formula, symmetry, system, theory, remark, result, experiment
Mg₁₇Ni₈Al₈SiO₁₇, "P4/mmm, tetragonal", -, DFT-r2SCAN, -, density ρ 4.47 g cm⁻³; energy relative to competing phases 47 meV per atom; cohesive energy per atom 5.05 eV per atom; density of states at the Fermi level 0.13 per eV per atom, -
PdSc₂O₄, "P2₁/c, monoclinic", -, DFT-r2SCAN, -, average volume per atom 11.9 Å3/atom, -
NbSnSb, Fmmm, -, DFT-r2SCAN, -, average volume per atom 22.1 Å3/atom, -
Cu₅InTe₄, "P1, triclinic", -, r2SCAN+rVV10, -, density ρ 6.79 g cm⁻³; energy relative to competing phases 32 meV per atom; cohesive energy per atom 3.47 eV per atom; density of states at the Fermi level 0.10 per eV per atom, -
In2WN4, Imma, -, DFT-r2SCAN, -, density ρ 8.50 g cm⁻³; energy relative to competing phases 75 meV per atom; cohesive energy per atom 4.74 eV per atom, -
MnNi₂Al₂, "I4mm, tetragonal", -, DFT-r2SCAN, the magnetic order is undecided, largest atomic magnetic moment 3.65 μ_B; magnetisation μ_0M 0.76 T; unsigned degree of spin polarisation at E_F 21 %; magnetic energy difference ΔE = E_other − E_FM (lowest-energy other order) 0.0 meV per magnetic atom, -
NiAl₃SiN₅, "P222₁, orthorhombic", -, DFT-r2SCAN, -, net magnetic moment μ 0.00 μB/atom, -
BaFe₂O₄, "Cmc2₁, orthorhombic", "double counting: following, kelvin: 600", "r2SCAN+DMFT at 600 K, paramagnetic", -, "DMFT gap in the paramagnetic phase 3.5 eV; largest long-time local moment (z component, paramagnetic DMFT) 4.61 μ_B; largest equal-time local moment along one axis in DMFT 4.65 μ_B", -
Bi₂FeO₅, "P1, triclinic", -, r2SCAN+U+rVV10, -, theoretical smallest valence-to-conduction band separation at the same k-point 0.42 eV, -
Al₄SbAs₃, "P4̄3m, cubic", -, r2SCAN+rVV10, -, rigidity modulus 41 GPa; Young modulus 102 GPa, -
Mg₃BiAs₂P, "P3̄m1, trigonal", -, r2SCAN+rVV10, -, density ρ 4.82 g cm⁻³; energy relative to competing phases 43 meV per atom; cohesive energy per atom 3.06 eV per atom; density of states at the Fermi level 0.09 per eV per atom, -
W5O12, P213, -, r2SCAN+U, -, rigidity modulus 25 GPa; Young modulus 67 GPa, -
(112)-oriented LaFe₅P₃ surface, "Cmcm, orthorhombic", -, DFT-r2SCAN, -, work function Φ 4.38 eV, -
RuRhInSb₄, "P2₁/c, monoclinic", -, r2SCAN+rVV10, -, average volume per atom 23.3 Å3/atom, -
FeF3, Pmma, -, r2SCAN+U, -, density ρ 3.69 g cm⁻³; energy relative to competing phases 154 meV per atom, "FeF3 (D0_12, R-3c): density 3.52 g/cm³"
LaFeGeSi, "Cmcm, orthorhombic", -, DFT-r2SCAN, -, average volume per atom 19.5 Å3/atom, -